Formula; Case; Theory; Quadrupolar coupling constant C_Q of ¹¹⁵In [MHz]; Quadrupolar asymmetry parameter η_Q; Spin density integrated over the atom's Voronoi cell [electrons]; N_s↑ − N_s↓ in the atom's PAW sphere [electrons]; p-orbital spin population in the atom's PAW sphere [electrons]; d-projected spin magnetization within the atom's PAW sphere [electrons]
cubic In₂O₃; Nᵢ defect, charge +1, spin 1, about C1 symmetry, nucleus: In with 5 O at 2.08 to 2.20 Å and 1 N at 2.25 Å, 2.25 Å from the atom with the most spin; HSE06; 163; 0.30; 0.024; 0.002; 0.010; 0.015